Simulation summary

| Formula | Symmetry | System | Method | Result |
|---|---|---|---|---|
| β-Ga2O3 | C2/m | Ca on Ga's site next to Fe on Ga's site, charge -1, spin 5/2, on the Ga site with 6 O at a mean 2.00 Å and the Ga site with 6 O at a mean 2.00 Å, about C1 symmetry, nucleus: Ca with 6 O at 2.16 to 2.31 Å, part of the defect, 3.08 Å from the atom with the most spin | HSE06 | C_Q(⁴³Ca) -2.83 MHz; asymmetry of the EFG tensor 0.08; atomic spin population (Voronoi partitioning) 0.000 electrons; s-projected spin magnetization within the atom's PAW sphere 0.001 electrons; d-projected spin magnetization within the atom's PAW sphere -0.001 electrons |
| baddeleyite-type hafnium oxide | - | Ca at the Hf position paired with N at the O position (CaHf–NO), charge 0, spin 1/2, on the O site with 3 Hf at a mean 2.08 Å, about C1 symmetry, nucleus: Ca with 6 O at 2.18 to 2.38 Å and 1 N at 2.43 Å, part of the defect, 2.43 Å from the atom with the most spin | HSE06 | C_Q(⁴³Ca) -3.90 MHz; asymmetry of the EFG tensor 0.32; atomic spin population (Voronoi partitioning) 0.026 electrons; p-orbital spin population in the atom's PAW sphere 0.002 electrons; d-projected spin magnetization within the atom's PAW sphere 0.015 electrons |
| wurtzite GaN | P63mc | Ca on Ga's site next to Li on Ga's site, charge -2, spin 1/2, about Cs symmetry, nucleus: Ca with 5 N at 2.19 to 2.93 Å, part of the defect, 2.19 Å from the atom with the most spin | r2SCAN on HSE06 geometries | C_Q(⁴³Ca) 1.80 MHz; atomic spin population (Voronoi partitioning) 0.042 electrons |
| wurtzite aluminum nitride | - | Ca at the Al position paired with a N monovacancy (CaAl–VN), charge -1, spin 1/2, about C1 symmetry, nucleus: Ca with 4 N at 2.20 to 2.95 Å, part of the defect, 2.94 Å from the atom with the most spin | DD-PBE0 on HSE06 geometries | C_Q(⁴³Ca) 1.44 MHz; atomic spin population (Voronoi partitioning) 0.138 electrons |
| alpha-Al2O3 | R-3c | C on Al's site next to Ca on Al's site, charge -1, spin 1/2, about C1 symmetry, nucleus: Ca with 6 O at 2.06 to 2.37 Å, part of the defect, 3.18 Å from the atom with the most spin | HSE06 | C_Q(⁴³Ca) -4.29 MHz; asymmetry of the EFG tensor 0.23; atomic spin population (Voronoi partitioning) 0.003 electrons; s-projected spin magnetization within the atom's PAW sphere 0.001 electrons; d-projected spin magnetization within the atom's PAW sphere 0.003 electrons |
| monoclinic zirconia | P21/c, #14 | Ca at the Zr position paired with N at the O position (CaZr–NO), charge +2, spin 1/2, on the O site with 3 Zr at a mean 2.09 Å, about C1 symmetry, nucleus: Ca with 6 O at 2.17 to 2.37 Å and 1 N at 2.94 Å, part of the defect, 2.94 Å from the atom with the most spin | PBEsol on HSE06 geometries | C_Q(⁴³Ca) -3.11 MHz; atomic spin population (Voronoi partitioning) 0.000 electrons |